DFT results

ZnCoMn2 (#99) was studied in PET-OMat-S (machine-learned potential), where its K0 equals 93 GPa.
Within HSE06, Rh3AsP (#24) is found to have a K0 of 223 GPa.
Within PET-MAD-S 1.6 (machine-learned potential), Hg7S5Te2 (#160) is found to have a K0 of 48 GPa.
Within r²SCAN, ZnSnSrSb2 (#36) (remark: doubtful: it relaxed to a cell whose proportions differ from the given one's by over 8%) is found to have a K0 of 36 GPa.
Within PET-OMat-S (machine-learned potential), Sc3NiZn2 (P4/mmm) is found to have a K0 of 80 GPa.
Within MACE-MPA-0 (machine-learned potential), Al3Ru4Ti (#139) is found to have a K0 of 198 GPa.
ZrHfCo4Si4 (#65) was studied in MACE-MPA-0 (machine-learned potential), where its K0 equals 189 GPa.
Sc4O2SbTe (#187) was studied in SevenNet-0 (machine-learned potential), where its K0 equals 94 GPa.
ordered Ga0.5Al0.5Sb (#160) was studied in r²SCAN, where its K0 equals 54 GPa.
Within PBEsol, TiHf2O6 (#12) is found to have a K0 of 147 GPa.
ordered GaP0.6Sb0.4 (#119) was studied in PET-OMAD-S (machine-learned potential), where its K0 equals 65 GPa.
Within PET-MAD-S 1.6 (machine-learned potential), SnGa2MgAs4 (#121) is found to have a K0 of 57 GPa.